DFT results

With DFT-LDA, we obtain for a sheet of Cs2Se a mean in-plane Young's modulus of the sheet of 9.76 N/m.